- gas-phase reaction Co2(CO)8 → 2 Co(CO)4: a collision-limit estimate on PBE0-D3(BJ) (remark: not checked against measurements; the dimer is a loose pair; at the collision or kT/h limit) upper limit of log10 k∞ (k∞ in s⁻¹) at 300 °C 13.1, upper limit of log10 k∞ (k∞ in s⁻¹) at 400 °C 13.1
- the gas-phase reaction Ga(NH2)(NMe2)2 → Ga(NH2)(NMe2) + NMe2: a collision-limit estimate on CCSD(T)//PBE0-D3(BJ) (remark: not checked against measurements) upper limit of log10 k∞ (k∞ in s⁻¹) at 200 °C -15.2, upper limit of log10 k∞ (k∞ in s⁻¹) at 300 °C -9.1, upper limit of log10 k∞ (k∞ in s⁻¹) at 400 °C -4.8
- gas-phase reaction Nb(SiH3)F4 → NbF4 + SiH3: a collision-limit estimate on ωB97M(2)//PBE0-D3(BJ) (remark: not checked against measurements) upper limit of log10 k∞ (k∞ in s⁻¹) at 200 °C -2.1, upper limit of log10 k∞ (k∞ in s⁻¹) at 300 °C 1.3, upper limit of log10 k∞ (k∞ in s⁻¹) at 400 °C 3.7
- gas-phase reaction ZnMe(SMe) → ZnMe + SMe: a collision-limit estimate on r2SCAN-D4//PBE0-D3(BJ) (remark: not checked against measurements) upper limit of log10 k∞ (k∞ in s⁻¹) at 200 °C -17.8, upper limit of log10 k∞ (k∞ in s⁻¹) at 300 °C -11.7, upper limit of log10 k∞ (k∞ in s⁻¹) at 400 °C -7.3
- the gas-phase reaction GeMe3(OSiMe3) → GeMe3 + OSiMe3: a collision-limit estimate on r2SCAN-D4//PBE0-D3(BJ) (remark: not checked against measurements) upper limit of log10 k∞ (k∞ in s⁻¹) at 200 °C -29.0, upper limit of log10 k∞ (k∞ in s⁻¹) at 300 °C -20.5, upper limit of log10 k∞ (k∞ in s⁻¹) at 400 °C -14.6
- the gas-phase reaction GeH3(tBu) → GeH3 + tBu: a collision-limit estimate on ωB97M-V//PBE0-D3(BJ) (remark: not checked against measurements) upper limit of log10 k∞ (k∞ in s⁻¹) at 200 °C -12.1, upper limit of log10 k∞ (k∞ in s⁻¹) at 300 °C -6.6, upper limit of log10 k∞ (k∞ in s⁻¹) at 400 °C -2.8
- gas-phase reaction Ge(allyl)2 → Ge(allyl) + allyl: a collision-limit estimate on ωB97M-V//PBE0-D3(BJ) (remark: not checked against measurements) upper limit of log10 k∞ (k∞ in s⁻¹) at 200 °C -3.1, upper limit of log10 k∞ (k∞ in s⁻¹) at 300 °C 0.8, upper limit of log10 k∞ (k∞ in s⁻¹) at 400 °C 3.5
- gas-phase reaction GaMe → Ga + Me: a collision-limit estimate on CCSD(T)//PBE0-D3(BJ) (remark: not checked against measurements) upper limit of log10 k∞ (k∞ in s⁻¹) at 200 °C -12.7, upper limit of log10 k∞ (k∞ in s⁻¹) at 300 °C -7.7, upper limit of log10 k∞ (k∞ in s⁻¹) at 400 °C -4.2
- gas-phase reaction [ZnMe(NEt2)]2 → 2 ZnMe(NEt2): a collision-limit estimate on CCSD(T)//PBE0-D3(BJ) (remark: not checked against measurements) upper limit of log10 k∞ (k∞ in s⁻¹) at 200 °C 3.9, upper limit of log10 k∞ (k∞ in s⁻¹) at 300 °C 6.6, upper limit of log10 k∞ (k∞ in s⁻¹) at 400 °C 8.5
- gas-phase reaction Cr(CO)5(N2) → Cr(CO)4(N2) + CO: a collision-limit estimate on r2SCAN-D4//PBE0-D3(BJ) (remark: not checked against measurements) upper limit of log10 k∞ (k∞ in s⁻¹) at 200 °C -0.7, upper limit of log10 k∞ (k∞ in s⁻¹) at 300 °C 2.7, upper limit of log10 k∞ (k∞ in s⁻¹) at 400 °C 5.1
- gas-phase reaction GeH2(PH3) → GeH2 + PH3: a collision-limit estimate on r2SCAN-D4//PBE0-D3(BJ) (remark: not checked against measurements) upper limit of log10 k∞ (k∞ in s⁻¹) at 200 °C 5.2, upper limit of log10 k∞ (k∞ in s⁻¹) at 300 °C 7.1, upper limit of log10 k∞ (k∞ in s⁻¹) at 400 °C 8.5
- gas-phase reaction LaCp2I → LaCp2 + I: a collision-limit estimate on PBE0-D3(BJ) (remark: not checked against measurements) upper limit of log10 k∞ (k∞ in s⁻¹) at 200 °C -27.4, upper limit of log10 k∞ (k∞ in s⁻¹) at 300 °C -19.9, upper limit of log10 k∞ (k∞ in s⁻¹) at 400 °C -14.6
- gas-phase reaction Si(NMe2)2(OH)2 → Si(NMe2)2(OH) + OH: a collision-limit estimate on ωB97M(2)//PBE0-D3(BJ) (remark: not checked against measurements) upper limit of log10 k∞ (k∞ in s⁻¹) at 200 °C -43.6, upper limit of log10 k∞ (k∞ in s⁻¹) at 300 °C -32.8, upper limit of log10 k∞ (k∞ in s⁻¹) at 400 °C -25.1
- gas-phase reaction La(iPr)3 → La(iPr)2 + iPr: a collision-limit estimate on ωB97M-V//PBE0-D3(BJ) (remark: not checked against measurements) upper limit of log10 k∞ (k∞ in s⁻¹) at 200 °C -8.5, upper limit of log10 k∞ (k∞ in s⁻¹) at 300 °C -3.5, upper limit of log10 k∞ (k∞ in s⁻¹) at 400 °C 0.0
- the gas-phase reaction [Ag(NEtMe)]2 → 2 Ag(NEtMe): a collision-limit estimate on CCSD(T)//PBE0-D3(BJ) (remark: not checked against measurements) upper limit of log10 k∞ (k∞ in s⁻¹) at 200 °C -2.8, upper limit of log10 k∞ (k∞ in s⁻¹) at 300 °C 1.3, upper limit of log10 k∞ (k∞ in s⁻¹) at 400 °C 4.1
- the gas-phase reaction SiCl3(NEt2) → SiCl3 + NEt2: a collision-limit estimate on ωB97M(2)//PBE0-D3(BJ) (remark: not checked against measurements) upper limit of log10 k∞ (k∞ in s⁻¹) at 200 °C -26.0, upper limit of log10 k∞ (k∞ in s⁻¹) at 300 °C -18.0, upper limit of log10 k∞ (k∞ in s⁻¹) at 400 °C -12.4